Simulation summary

## InCu₂BaS₄ (space group #121), gallium dopant on an indium site (Ga_In), 1 in 4
r2SCAN results
remark: doubtful: two programs disagree under PBEsol
c-axis length: 8.320 Å

## InZn₂Y₈ (110) surface (space group #12), 9.6 Å film
HSE06 results
calculated band-gap energy: 0.00 eV

## Fe₅Mn₃Nb₈ (space group #221)
SevenNet-l3i5 (machine-learned potential) results
G_VRH: 37.15 GPa
Young's modulus E in the Hill approximation: 104.8 GPa
elastic stiffness constant C11: 249.2 GPa
elastic stiffness constant C12: 170.5 GPa
elastic stiffness constant C44: 35.77 GPa
ω_max(Γ) of the simulation cell: 237.2 cm-1

## CrB-type niobium monoboride
optB88-vdW results
remark: doubtful: it includes the strain energy of another functional's geometry
ΔEf: -0.72 eV/atom

## Cu6Zn5Al (space group Cmmm), (010) surface, 18.9 Å film
r2SCAN results
surface energy: 1.36 J m-2

## TaAlC₂ (space group #156), germanium dopant on an aluminum site (Ge_Al), 1 in 9
OFR2 results
remark: doubtful: it includes the strain energy of another functional's geometry
ΔE_sub: 2.01 eV

## wurtzite boron phosphide, tin dopant on a boron site (Sn_B), 6.25% Sn
r2SCAN results
calculated largest eigenvalue gap in the neighborhood of the Fermi level: 0.920 eV
calculated energy gap between occupied and unoccupied states: 0.000 eV
experimental value: undoped BP (zinc blende, F-43m): band gap 2.02 eV (single crystal, 298 K, indirect, photo-emf at Au contact)

## Hg₃SSe₂ (010) surface (space group #9), 12.8 Å film
r2SCAN results
surface energy: 0.20 J m-2

## MnTlAsI₆ (space group #149), neutral manganese self-interstitial (Mnᵢ), 27-atom cell, from the pure elements
PBEsol results
E_form: 0.87 eV

## Hf4InGa (space group P4/mcc), neutral Hf vacancy, 24-atom cell, from the pure elements
r2SCAN results
E_form: 2.96 eV

## fluorite-type platinum dialuminide, arsenic dopant on a platinum site (As_Pt), 1 in 16
r2SCAN results
electronic density of states near the Fermi level (within about 0.4 eV): 0.349 states/eV per atom

## Ni₆PtPd₃ (space group #6)
MS1 results
electronic density of states near the Fermi level (within about 0.4 eV): 0.602 states/eV per atom
spin polarization near EF: -41.51 %
maximum spin magnetic moment on a single atom: 1.128 μB

## K5CoSeO2 (space group P4/mmm), neutral O vacancy, 36-atom cell, from the pure elements
PBEsol results
E_form: 5.77 eV

## GaPd₃Pt₁₂ (space group #123), neutral missing platinum atom (v_Pt) (site 3 of 5), 32-atom cell
MS1 results
electronic density of states near the Fermi level (within about 0.4 eV): 1.216 states/eV per atom

## PdLaMg₂ (110) surface (space group #63), 11.9 Å film
r2SCAN results
surface energy: 1.06 J m-2

## Sn₃ZrSe₈ (space group #10), indium dopant on a tin site (In_Sn) (site 1 of 2), 1 in 9
LDA results
electronic density of states near the Fermi level (within about 0.4 eV): 0.425 states/eV per atom

## Pd₄CuO₈ (space group #160)
PBEsol+DMFT results
maximum long-time d-shell magnetic moment in the paramagnetic phase: 1.717 μB
largest unscreened (instantaneous) d-shell local moment: 1.833 μB

## PtIr₂Ti₃ (space group #123)
SevenNet-l3i5 (machine-learned potential) results
mean atomic volume: 15.4 A^3/atom

## Sc2Zr2Ag (space group I4/mmm), neutral Sc-on-Zr antisite, 25-atom cell
HSE12s results
electronic density of states near the Fermi level (within about 0.4 eV): 1.053 states/eV per atom

## NiAs-type SnIr (space group #194)
r2SCAN results
unit-cell parameter a: 3.988 Å
c-axis length: 5.635 Å
experimental value: a = 3.988, c = 5.567 Å (NiAs type)

## CuV₆P (space group #143)
r2SCAN results
ΔEf: -0.32 eV/atom

## Hf₄C₃O (space group #65)
MS-PBEl results
electronic density of states near the Fermi level (within about 0.4 eV): 0.220 states/eV per atom

## Ga₂PdHf (100) surface (space group #62), 13.0 Å film
r2SCAN results
WF: 4.32 eV

## Cr₂SnTe₄ (space group #141), neutral tellurium-on-chromium antisite defect (Te_Cr), 28-atom cell
r2SCAN+rVV10 results
net spin magnetisation per cell: 22 μB
maximum spin magnetic moment on a single atom: 3.524 μB